Simulation summary

Calculations on Rb2KNaAu4Se2S2 in Imm2, orthorhombic with r2SCAN (remark: doubtful: the cell and its end members may not have kept one structure) yield an energy of mixing from RbKAu2SeS and RbNaAu2SeS in the Amm2 structure of 3.948 meV/atom.